Computed values

[MACE-MPA-0 (machine-learned potential)] CdCuMgSe₄Zn (I4̄): transverse elastic wave velocity in the polycrystal = 1.849 km/s, ΘD (elastic) = 209.3 K